DFT results

crystal  case  theory  remark  free-surface segregation energy, ΔE_seg^FS, relative to substitutional solute in bulk Rh, for the lowest-energy site on either fracture surface (negative = segregation favored) [eV]
Mo at the Σ3 (112)[1-10] symmetric tilt grain boundary in fcc Rh  one solute atom per 0.71 nm²  r2SCAN meta-GGA  not checked against measurements  -0.20